Simulation summary

compound  symmetry  case  theory  work function [eV]
tetragonal Rh-Ni-Zn compound RhNi2Zn3  P4/mmm  (1 0 1)-oriented surface, 5.5 Å film  r2SCAN meta-GGA  4.55
NiCuTe  -  (001) film, about 12 Å thick (on the ordered crystal's own axes), with Ag for the outermost Cu  rVV10  4.38